## trigonal Ti3Ag2Al4 [No. 164]
r2SCAN meta-GGA results
magnetization M: 0.0 μB/atom

## Ta7WSi16 [I4/mmm]
r2SCAN meta-GGA results
V/N: 14 Å^3/atom

## Ni2PtGa3 [P212121]
r2SCAN meta-GGA results
calculated band gap: 0.0 eV

## orthorhombic RaHfS3 [No. 62]
r2SCAN+rVV10 results
formation energy from the elements: -2.1 eV per atom

## tetragonal SrSiAs2 [No. 122]
r2SCAN meta-GGA results
formation energy from the elements: -0.8 eV per atom

## monoclinic Ti12Pt2Au4C9 [No. 12]
r2SCAN meta-GGA results
G: 98 GPa
E: 252 GPa

## InAl2N3 [Cmc21]
HSE06 hybrid DFT results
calculated band gap: 3.5 eV

## Hf10C6As5 [P-6m2]
r2SCAN meta-GGA results
V/N: 15 Å^3/atom

## orthorhombic NbCoSi [No. 62]
r2SCAN meta-GGA results
magnetization M: 0.0 μB/atom

## orthorhombic Al3AsS3 [No. 36]
HSE06 hybrid DFT results
calculated smallest direct gap: 3.29 eV
calculated Eg^SOC: 3.28 eV

## tetragonal Cs2F [No. 115]
r2SCAN+rVV10 results
calculated band gap: 0.0 eV

## monoclinic Co7Ge2(001) [No. 12]
r2SCAN meta-GGA results
surface energy σ: 1.0 J/m2

## monoclinic Sr7HgSc16Se32 [No. 8]
HSEsol results
mass density: 4.55 g/cm3
E_compound − E_competing phases: 33 meV atom⁻¹

## rhombohedral Sc2TeSe2 [No. 166]
HSE06+D3 results
calculated smallest direct gap: 2.29 eV
calculated Eg^SOC: 1.31 eV
mass density: 5.03 g/cm3
E_compound − E_competing phases: 85 meV atom⁻¹

## ThHf2O6 [P21/c]
r2SCAN meta-GGA results
high-frequency dielectric constant ε∞: 4.54
min ω_opt(Γ): 50 cm-1
highest optical phonon frequency for q → 0 including the nonanalytic term: 779 cm-1

## tetragonal ZnGa2SnN4 [No. 121]
HSE06 hybrid DFT results
calculated smallest direct gap: 1.90 eV
calculated Eg^SOC: 1.90 eV